Simulation summary

crystal, symmetry, system, method, theoretical band gap [eV]
TiBr2, Cm, -, SCAN, 0.73
Sc2HfZn6 intermetallic, No. 191, "(10-10)-oriented surface, 6.4 Å thin film", HISS, 0.00